Within transition-state theory on optB88-vdW//r2SCAN+rVV10, the reaction C4H12NOSi* + H2 → C4H13NOSi + H* at a full inhibitor layer of bis(dimethylamino)dimethylsilane (bound by SiMe2(NMe2)2 + H* → SiC4H12N* + C2H7N; 2.8 per nm²) on wurtzite CoO(0001) with 5.7 bridging OH per nm² (a model of native cobalt oxide) (1.40 nm² supercell, gas pressure 10 Pa) (remark: r2SCAN+rVV10 missed its lab check on layers' densities and losses; this method nearly closes the oxide's gap) is found to have a lg(r_net / s⁻¹) per site, competing pathways excluded, T = 150 °C of -6.9, a lg(r_net / s⁻¹) per site, competing pathways excluded, T = 250 °C of -3.9, a lg(r_net / s⁻¹) per site, competing pathways excluded, T = 350 °C of -2.5 and a lg(r_net / s⁻¹) per site, competing pathways excluded, T = 450 °C of -1.7.